Simulation summary

[PBE0-D3(BJ)] gas-phase reaction Hf(NMe2)3(NEt2) → Hf(NHEt)(NMe2)3 + C2H4: magnitude of the transition state's imaginary frequency = 916 cm-1, C-H distance in the transition state (breaking bond) = 1.711 Å, N-C distance in the transition state (breaking bond) = 1.543 Å, N-H distance in the transition state (forming bond) = 1.146 Å
[PBE0-D3(BJ)] the gas-phase reaction Al(CH2CHCH2)I2 → AlHI2 + CH2CCH2: magnitude of the transition state's imaginary frequency = 637 cm-1, C-H distance in the transition state (breaking bond) = 1.793 Å, Al-C distance in the transition state (breaking bond) = 2.109 Å, Al-H distance in the transition state (forming bond) = 1.629 Å
[PBE0-D3(BJ)] gas-phase reaction As(OtBu)3 → As(OH)(OtBu)2 + Me2C=CH2: magnitude of the transition state's imaginary frequency = 1303 cm-1, C-H distance in the transition state (breaking bond) = 1.241 Å, O-C distance in the transition state (breaking bond) = 2.239 Å, O-H distance in the transition state (forming bond) = 1.440 Å
[PBE0-D3(BJ)] gas-phase reaction Zr(N(CH3)2)4 → Zr(CH3NCH2)(N(CH3)2)2 + HN(CH3)2: magnitude of the transition state's imaginary frequency = 1406 cm-1, C-H distance in the transition state (breaking bond) = 1.487 Å, Zr-N distance in the transition state (breaking bond) = 2.251 Å, N-H distance in the transition state (forming bond) = 1.312 Å
[PBE0-D3(BJ)] gas-phase reaction TiI4 + NH3 → TiI3(NH2) + HI: magnitude of the transition state's imaginary frequency = 578 cm-1, N-H distance in the transition state (breaking bond) = 1.398 Å, Ti-I distance in the transition state (breaking bond) = 4.359 Å, I-H distance in the transition state (forming bond) = 1.809 Å, Ti-N distance in the transition state (forming bond) = 1.928 Å
[PBE0-D3(BJ)] gas-phase reaction HfF4 + H2O → HfF3(OH) + HF: magnitude of the transition state's imaginary frequency = 359 cm-1, O-H distance in the transition state (breaking bond) = 1.289 Å, Hf-F distance in the transition state (breaking bond) = 2.239 Å, F-H distance in the transition state (forming bond) = 1.076 Å, Hf-O distance in the transition state (forming bond) = 2.054 Å
[PBE0-D3(BJ)] the gas-phase reaction Si(NHMe)4 → SiH(NHMe)3 + HN=CH2: magnitude of the transition state's imaginary frequency = 604 cm-1, C-H distance in the transition state (breaking bond) = 1.980 Å, Si-N distance in the transition state (breaking bond) = 1.931 Å, Si-H distance in the transition state (forming bond) = 1.676 Å
[PBE0-D3(BJ)] gas-phase reaction Ru(Me-amd)3 + H2O → Ru(OH)(Me-amd)2 + HMe-amd, Me-amd: N,N'-dimethylacetamidinato: magnitude of the transition state's imaginary frequency = 161 cm-1, O-H distance in the transition state (breaking bond) = 0.993 Å, Ru-N distance in the transition state (breaking bond) = 2.654 Å, N-H distance in the transition state (forming bond) = 1.731 Å, Ru-O distance in the transition state (forming bond) = 2.630 Å